Calculated properties

r2SCAN run on FeTiSi (Amm2, orthorhombic) finished: unscreened free-carrier plasma energy ħω_p = 2.29 eV, minimum principal-axis bare plasma energy ħω_p,min = 1.70 eV, lowest-energy plasmon = 19.75 eV, solar absorptance at zero transmittance = 45 %, T_vis of a 10 nm film = 21 %, width of the energy range where the principal components of Re ε differ in sign = 0.00 eV
r2SCAN run on Ti3Mo2Zn (Cmmm) finished: unscreened free-carrier plasma energy ħω_p = 4.71 eV, minimum principal-axis bare plasma energy ħω_p,min = 3.97 eV, lowest-energy plasmon = 15.25 eV, solar absorptance at zero transmittance = 38 %, T_vis of a 10 nm film = 16 %, width of the energy range where the principal components of Re ε differ in sign = 0.00 eV